Ba3Sc4O9 in R-3
functional: vdW-DF-C09
volume per atom: 14.2 Å3/atom